Calculated properties

Crystal & Space group & System & Method & Remark & Result \\
\hline
GaAs & F$\bar{4}$3m & C_Ga at the Ga core of the Lomer edge dislocation, Burgers vector 1/2⟨110⟩, line along ⟨110⟩, glide plane (001), core structure: 5/7 ring, one defect per 16.0 Å of line & HSE06 on r2SCAN geometries & the same calculation in r2SCAN missed its lab check in Si; includes the potential of a charged line, which depends on the cell; the crystal between the cell's cores is strongly sheared & dislocation binding energy of the defect with charge +1, positive if attractive 2.27 eV \\
In-Ga-Zn oxide (amorphous, 4:1:1 metal atomic ratio) & - & O atom (bonded to 3 In and 1 Ga; 3.37 Å from the defect) at an O vacancy (charge +2; the missing O was bonded to 3 In; nearest metals In at 2.3 Å, In at 2.4 Å, In at 2.8 Å, In at 3.6 Å and In at 3.6 Å) & LAK on r2SCAN geometries & such values missed their lab check; a learned potential made the glass; includes a lasting rearrangement of the glass; the sign means little, as η is near 1 & ¹⁷O NMR quadrupolar coupling parameter C_Q 3.49 MHz \\
H-terminated Ge(111) (one H per surface Ge atom) & - & ordered monolayer of the alkyne C20H38 (Ge-H* + R-C≡CH → Ge-CH=CHR*, R = octadecyl), 3.61 molecules/nm², 1 per cell & rev-vdW-DF2 & not checked against measurements & ΔE$_{rxn}$ per molecule (vs uncoated surface + gas, negative if favourable) -3.40 eV; area-normalised energy of reaction between the uncoated substrate and the vapour (negative when exothermic) -12.3 eV/nm² \\
AlN & P63mc & Y on Al's site at the perfect basal screw dislocation, Burgers vector 1/3⟨11-20⟩, line along ⟨11-20⟩, core structure: shuffle set, in the middle of a six-membered ring, one defect per 12.4 Å of line & DFT-r2SCAN & this method missed its lab check in Si & E$_{b}$ to the dislocation (E$_{b}$ > 0 attractive), E$_{F}$ − E$_{VBM}$ = 0.28 eV 2.10 eV; E$_{b}$ to the dislocation (E$_{b}$ > 0 attractive), E$_{F}$ − E$_{VBM}$ = 4.6 eV 2.10 eV \\
pristine monoclinic HfO$_{2}$($\bar{1}$11) & - & one impact of a neutral 25 eV Xe atom, along the normal, aimed 0.1 Å from the highest Hf atom, closest distance of the line 1.69 Å to O at the top and 0.10 Å to Hf 0.9 Å below the top, with the slab at 0 K, depths taken from the host's highest atom, positive beneath, negative above & r2SCAN molecular dynamics & the total energy wasn't well conserved; one trajectory, not a mean & increase in potential energy at t = 73.1 fs 7.11 eV; increase in potential energy at t = 107.8 fs 11.71 eV; increase in potential energy at t = 140.1 fs 15.56 eV; increase in potential energy at t = 171.7 fs 16.00 eV; increase in potential energy at t = 213.7 fs 14.07 eV; increase in potential energy at t = 465.7 fs 8.41 eV \\
CH$_{2}$CNCH$_{2}$* → CH$_{2}$NCCH* + H* on Al/Cu-terminated η2-CuAl(001) (axes b < c < a) & - & - & harmonic transition-state theory on r2SCAN+rVV10//rev-vdW-DF2 & the same calculation in rev-vdW-DF2 missed its lab check on barriers & lg(k$_{fwd}$/s⁻¹) at 200 °C -3.6; lg(k$_{fwd}$/s⁻¹) at 300 °C -0.5; lg(k$_{fwd}$/s⁻¹) at 400 °C 1.7; 300 °C reverse rate constant per site at unit coverages, log10(k/s⁻¹) 2.2 \\
gaseous Hf(NMe2)(OEt) & - & name: (dimethylamido)(ethoxo)hafnium & binary-encounter-Bethe (BEB) theory on G0W0 levels//ωB97X-D3(BJ) & not checked against measurements & σ$_{max}$ (total electron-impact ionization) 22.5 Å²; E(σ$_{max}$) for electron-impact ionization 68 eV \\
otherwise clean AlAs(110) surface & - & reaction H* + H* → H2(g) (recombinative desorption) at two top atoms that face each other across a trough (Al-H and As-H), lateral cell size 1.36 nm² & RPBE//r2SCAN+rVV10 & r2SCAN+rVV10 missed its lab check on barriers & energy barrier 0.55 eV; reverse energy barrier from the product state before desorption 0.90 eV \\
α-cristobalite SiO$_{2}$(101) with an F coverage of 4.9 nm⁻² & - & etch step (*O)2SiF2 + Cl(g) → (*O)SiClF2 + *O• (Cl• breaking the Si-O back bond, from the Si side; once the site has reacted with 1 HF), A = 1.63 nm² per surface cell & r2SCAN+rVV10 & this method missed its lab check on barriers; semilocal DFT tends to lower or remove radicals' barriers; without the halogen atom's spin-orbit coupling & transition-state energy relative to the separated reactants 1.22 eV \\
Ni(PF$_{3}$)$_{4}$ adsorbed on the mixed aluminum/nickel-terminated (110) face of NiAl already covered with 4.9 C$_{2}$H$_{5}$ species per square nanometer & - & lateral cell area: 1.64 nm² & r2SCAN+rVV10//rev-vdW-DF2 & the same calculation in rev-vdW-DF2 missed its lab check on clean surfaces & adsorption energy E$_{ads}$ (negative = bound) -0.56 eV; ΔΔE_ads vs. clean surface (positive = weaker binding) -0.04 eV \\
rutile SnO2 & P42/mnm & interstitial Mg, charge +2, no free-carrier scattering, 1e20 defects/cm³, averaged over directions & HSE06 (partly with r2SCAN force constants) + T-matrix and Boltzmann transport & the same calculation in r2SCAN missed its lab check on dopants that give free carriers; the defect's scattering is probably a little low & k$_{L}$ (T = 200 K) 47.7 W/m·K; k$_{L}$ (T = 400 K) 25.1 W/m·K; k$_{L}$ (T = 600 K) 17.2 W/m·K \\
gas-phase protolysis MnCp2 + HCl → MnCpCl + CpH & - & - & ωB97M-V//ωB97X-D3(BJ) & this method missed its lab check on transition metals' reaction enthalpies; a ground state's spin is unsure & heat of reaction ΔH at 298 K -48.9 kJ mol⁻¹; reaction Gibbs energy Δ$_{r}$G at 100 °C and 1 bar -55.8 kJ mol⁻¹; reaction Gibbs energy Δ$_{r}$G at 200 °C and 1 bar -58.0 kJ mol⁻¹; reaction Gibbs energy Δ$_{r}$G at 300 °C and 1 bar -60.1 kJ mol⁻¹; reaction Gibbs energy Δ$_{r}$G at 400 °C and 1 bar -62.1 kJ mol⁻¹ \\
zinc-blende Si$_{0.5}$Ge$_{0.5}$ & - & complex of a C substitutional on Si and a H interstitial, alloy with ordered site occupancy, spin-only moment 0 μ_B at charge state +1, 1 μ_B at charge state 0 & DFT-HSE06 & the same atoms are lower as another defect; other motions may carry the capture; such barriers missed their lab check, and real ones can be far lower & electron capture barrier from Marcus theory (initial charge state +1) 1.51 eV \\
zincite (ZnO) & - & As interstitial, +3 charge state, 1 × 10²⁰ defects per cm³, excluding scattering by free carriers, isotropic average & r2SCAN + T-matrix and Boltzmann transport & this method missed its lab check on dopants that give free carriers; the defect's scattering is probably a little low; its structure depends on the supercell's size & drop in κ$_{lat}$ at T = 300 K 57 %; additional thermal resistivity at 300 K 28 m K/kW \\
antipolar Pbca-HfO$_{2}$ with 9.38% of the host cations replaced by aluminum and 9.38% by phosphorus & - & no applied stress, one SQS realization with cell contents Hf$_{26}$Al$_{3}$P$_{3}$O$_{64}$ & r2SCAN+rVV10 & not checked against measurements & ΔE relative to the monoclinic phase 165.6 meV per formula unit \\
2-atom Sb nanocluster on adsorbate-free beta-Si$_{3}$N$_{4}$(0001) & - & before reaction with the surface & HSE06+D3(BJ)//r2SCAN+rVV10 & the same calculation in r2SCAN+rVV10 missed its lab check; the surface is metastable, as it has a lower form & energy of the heaped or upright form relative to the flat-lying form 3.50 eV \\
In-Ga-Zn oxide (amorphous, 1:3:6 metal atomic ratio) & - & O atom (bonded to 1 In, 1 Ga and 2 Zn at 1.86 to 2.27 Å), defect-free, melt-quenched sample 6 & LAK on r2SCAN geometries & such values missed their lab check; a learned potential made the glass & ¹⁷O NMR quadrupolar coupling parameter C_Q 1.59 MHz \\
a-InZnO (In:Zn = 2:1) & - & O atom (bonded to 2 In and 1 Zn; 2.77 Å from the defect) at an O vacancy (charge +2; the missing O was bonded to 3 In and 1 Zn; nearest metals In at 2.3 Å, Zn at 2.4 Å, In at 2.7 Å, In at 2.8 Å and In at 3.0 Å) & HSE06 on r2SCAN geometries & such values missed their lab check; a learned potential made the glass; includes a lasting rearrangement of the glass & ¹⁷O NMR quadrupolar coupling parameter C_Q 3.52 MHz \\
alpha-quartz GeO2 & P3121 & N on O's site next to interstitial H, charge +1, spin 1/2, about C1 symmetry, nucleus: O with 2 Ge at 1.74 to 1.75 Å, 3.27 Å from the atom with the most spin & DFT-HSE06 & - & isotropic hyperfine parameter a for ¹⁷O -3.35 MHz; anisotropic part b of the ¹⁷O hyperfine interaction (A∥ = a$_{iso}$ + 2b) -1.49 MHz; ¹⁷O nuclear quadrupole coupling e²Qq/h -7.31 MHz; electric field gradient asymmetry parameter 0.67; Voronoi atomic spin population ρ 0.008 electrons; p-projected spin magnetization within the atom's PAW sphere 0.006 electrons \\
C$_{2}$H$_{4}$ adsorbed on hydroxylated β-Ga$_{2}$O$_{3}$(010) with 5.8 terminal OH and 5.8 bridging OH per nm² & - & molecular adsorbate, areal density 0.73 nm⁻² & r2SCAN+rVV10 & not checked against measurements & adsorption energy (negative if bound) -0.42 eV \\
Ta$_{2}$AlC & P6$_{3}$/mmc & vanadium interstitial & RPBE on r2SCAN geometries & not checked against measurements & dissolution energy of V, referenced to bulk V 2.45 eV \\
a-GaZnO (Ga:Zn = 1:2) & - & Zn atom (bonded to 5 O; 3.58 Å from the defect) at an O vacancy holding one H (charge +1; as H on metal; the missing O was bonded to 1 Ga and 3 Zn; nearest metals Ga at 1.8 Å, Zn at 2.3 Å, Zn at 2.4 Å, Zn at 2.5 Å and Zn at 3.6 Å) & LAK on r2SCAN geometries & such values missed their lab check; a learned potential made the glass & ⁶⁷Zn NMR quadrupolar coupling parameter C_Q 13.8 MHz \\
gas-phase dissociative ionization e⁻ + SeMe(tBu) → SeMe⁺ + tBu + 2 e⁻ & - & - & B2GP-PLYP-D3(BJ)//ωB97X-D3(BJ) & not checked against measurements & thermochemical onset at 0 K 11.25 eV \\
SiO$_{2}$ film on (11$\bar{2}$0)-oriented 4H-SiC & - & added Si atom (bonded to 3 C at 1.88 to 1.95 Å and 1 Si at 2.58 Å; 2.6 Å into the 4H-SiC from the interface) at Si on C's site (charge +2; 2.6 Å into the 4H-SiC from the interface) in a stack & DFT-HSE06 & one small model of the interface; includes a wider rearrangement of the stack; atoms move off their sites & IAO-derived net atomic charge q(Si) in the ground state 0.72 e \\